{"formula": "monoclinic Hf1 O8 Si3", "sg": "C2/m", "case": "under +0.75% shear between [010] and [100]", "xc": "DFT-PBE", "energy relative to the unstrained cell [meV/atom]": 0.276, "shear stress [GPa]": 1.303}
{"formula": "trigonal ordered W0.5Mo0.5Se2", "sg": "P-3m1", "case": "+1.5% biaxial strain in (0001), no Poisson relaxation", "xc": "PBE+D3(BJ)", "energy relative to the unstrained cell [meV/atom]": 5.827, "mean in-plane stress, positive in tension [GPa]": 3.285}
{"formula": "tetragonal As2 Cu1 In3 Se2", "sg": "P-4m2", "case": "-1.5% uniaxial deformation along [110]", "xc": "PET-MAD-S 1.6 (machine-learned potential)", "energy relative to the unstrained cell [meV/atom]": 0.818, "uniaxial stress, positive in tension [GPa]": -0.624}
{"formula": "cubic lithium tungstate (Li2WO4)", "sg": "Fd-3m", "case": "-2.4% (001) biaxial strain", "xc": "DFT-PBEsol", "energy relative to the unstrained cell [meV/atom]": 4.747, "mean in-plane stress, positive in tension [GPa]": -2.887}
{"formula": "rhombohedral lithium osmate (LiOsO3)", "sg": "R-3c", "case": "+0.75% (0001) biaxial strain", "xc": "PET-OMAD-S (machine-learned potential)", "energy relative to the unstrained cell [meV/atom]": 0.924, "mean in-plane stress, positive in tension [GPa]": 2.009}
{"formula": "In3GaSe3S", "sg": "P3m1", "case": "-4.5% biaxial strain in the (0001) plane, other dimensions held", "xc": "DFT (LDA)", "energy relative to the unstrained cell [meV/atom]": 38.29, "mean in-plane stress, positive in tension [GPa]": -5.696}
{"formula": "trigonal Pb1 S1 Se2 Sn2", "sg": "P-3m1", "case": "-3.6% biaxial strain in (11-20), no Poisson relaxation", "xc": "PET-OMat-S (machine-learned potential)", "energy relative to the unstrained cell [meV/atom]": 27.29, "mean in-plane stress, positive in tension [GPa]": -4.797}
{"formula": "trigonal Hf2 Se6 Zr1", "sg": "P-3m1", "case": "-3% (0001) biaxial strain", "xc": "PBE+D3(BJ)", "energy relative to the unstrained cell [meV/atom]": 19.06, "mean in-plane stress, positive in tension [GPa]": -4.162}
{"formula": "AgAu2N", "sg": "P4/mmm", "case": "+1% biaxial strain in the (001) plane", "xc": "DFT-PBEsol", "energy relative to the unstrained cell [meV/atom]": 3.056, "mean in-plane stress, positive in tension [GPa]": 2.625}
{"formula": "monoclinic Al2 Ga1 In1 Se6", "sg": "Cm", "case": "-1.2% (001) biaxial strain", "xc": "DFT-r2SCAN", "energy relative to the unstrained cell [meV/atom]": 2.285, "mean in-plane stress, positive in tension [GPa]": -1.028}
{"formula": "GeSiO4", "sg": "C2221", "case": "+2% uniaxial strain along [001], other dimensions held", "xc": "PET-OMAD-S (machine-learned potential)", "energy relative to the unstrained cell [meV/atom]": 0.662, "uniaxial stress, positive in tension [GPa]": 0.752}
{"formula": "monoclinic tin tetrachloride (SnCl4)", "sg": "P2/c", "case": "+0.8% (001) biaxial strain", "xc": "r2SCAN+D3(BJ)", "energy relative to the unstrained cell [meV/atom]": 0.011, "mean in-plane stress, positive in tension [GPa]": 0.191}
{"formula": "cubic aluminum antimonide", "case": "-1% uniaxial deformation along [111]", "xc": "DFT (LDA)", "energy relative to the unstrained cell [meV/atom]": 0.825, "uniaxial stress, positive in tension [GPa]": -0.955}
{"formula": "monoclinic Al4 Ga3 In1 N8", "sg": "Cm", "case": "+1% uniaxial deformation along [001]", "xc": "PET-OMAD-S (machine-learned potential)", "energy relative to the unstrained cell [meV/atom]": 0.913, "uniaxial stress, positive in tension [GPa]": 2.585}
{"formula": "rhombohedral Cd2 Hg2 Se1 Te3", "sg": "R3m", "case": "+1.5% (0001) biaxial strain", "xc": "DFT-PBE", "energy relative to the unstrained cell [meV/atom]": 3.197, "mean in-plane stress, positive in tension [GPa]": 0.954}
{"formula": "Fe2Co2PdNi3", "sg": "Pmm2", "case": "+1% biaxial strain in the (001) plane", "xc": "EAM (force field)", "energy relative to the unstrained cell [meV/atom]": 0.876, "mean in-plane stress, positive in tension [GPa]": 1.110}
{"formula": "monoclinic ordered Si1.5Ge1.5N4", "sg": "Cc", "case": "under +5.4% shear between [001] and [010]", "xc": "r2SCAN+rVV10", "energy relative to the unstrained cell [meV/atom]": 11.96, "shear stress [GPa]": 6.265}
{"formula": "cubic Co7 Ge6 Zr4", "sg": "Im-3m", "case": "-1.6% (001) biaxial strain", "xc": "PET-OMat-S (machine-learned potential)", "energy relative to the unstrained cell [meV/atom]": 7.332, "mean in-plane stress, positive in tension [GPa]": -5.131}
{"formula": "orthorhombic Ba2 O6 Sn1 Ti1", "sg": "Pmm2", "case": "+1.5% biaxial strain in (001), no Poisson relaxation", "xc": "DFT-PBE", "energy relative to the unstrained cell [meV/atom]": 6.427, "mean in-plane stress, positive in tension [GPa]": 4.723}
{"formula": "β-tridymite SiO2", "sg": "P63/mmc", "case": "-0.8% biaxial strain in the (10-10) plane", "xc": "DFT-PBE", "energy relative to the unstrained cell [meV/atom]": 1.653, "mean in-plane stress, positive in tension [GPa]": -1.775}
{"formula": "orthorhombic ordered W0.75Mo0.25Se2", "sg": "Pmm2", "case": "+2% (010) biaxial strain", "xc": "CHGNet 0.3.0+D3(BJ) (machine-learned potential)", "energy relative to the unstrained cell [meV/atom]": 9.096, "mean in-plane stress, positive in tension [GPa]": 3.624}
{"formula": "monoclinic Fe2 Ni1 Pt1", "sg": "P2/m", "case": "+0.75% (001) biaxial strain", "xc": "PET-OMat-S (machine-learned potential)", "energy relative to the unstrained cell [meV/atom]": 1.559, "mean in-plane stress, positive in tension [GPa]": 2.574}
{"formula": "monoclinic Cd2 Mn1 Te4 Zn1", "sg": "Cm", "case": "+3% uniaxial deformation along [100]", "xc": "SevenNet-0+D3(BJ) (machine-learned potential)", "energy relative to the unstrained cell [meV/atom]": 3.079, "uniaxial stress, positive in tension [GPa]": 1.044}
{"formula": "LaCuOSe", "sg": "P4/nmm", "case": "+1% uniaxial strain along [100]", "xc": "DFT-PBEsol", "energy relative to the unstrained cell [meV/atom]": 0.719, "uniaxial stress, positive in tension [GPa]": 1.382}